Simulation summary

## ZnAlSbTe (space group R3m), (11-20) facet, 6.5 Å thick
DFT-LDA results
ionization potential (IP): 5.25 eV

## ordered Ga0.5Al0.5Sb (space group Pmn2_1), (100) facet, 17.3 Å thick
HSEsol+SOC results
ionization potential (IP): 4.86 eV

## SrBiO3 (space group R-3), (11-20) surface, 9.1 Å film
r2SCAN+D3(BJ)-ATM results
ionization potential (IP): 5.37 eV

## PbO2 (space group I4/m), (100) facet, 11.2 Å thick
r²SCAN results
ionization potential (IP): 7.49 eV

## ZnSe (space group Pmmn), (100) facet, 8.0 Å thick
r²SCAN results
ionization potential (IP): 6.16 eV
experimental value: ZnSe (F-43m): ionisation energy = 6.82 eV (vacuum-cleaved surface)

## La2SnSe5 (space group Pbam), (100) facet, 8.1 Å thick
r2SCAN+SOC results
ionization potential (IP): 6.02 eV

## RbAgF2 (space group R-3m), (10-10) surface, 4.7 Å film
HSE results
ionization potential (IP): 5.65 eV

## Mg2MnI6, V_Mg (q = 0) defect in a sheet, 36 atoms/cell
HSE results
ionization potential (IP): 6.44 eV

## Rb2PdO2 (space group Cmc2_1), (010) facet, 16.8 Å thick
r²SCAN results
ionization potential (IP): 1.79 eV

## Cs3Au2Br (space group P4/mmm), (110) facet, 8.9 Å thick
GGA-PBEsol results
ionization potential (IP): 4.08 eV

## BaGaSbF (space group P4/nmm), (100) surface, 9.6 Å film
r2SCAN+SOC results
ionization potential (IP): 3.50 eV

## Sr2Sc2O5 (space group C2/m), (010) facet, 6.2 Å thick
HISS results
ionization potential (IP): 5.51 eV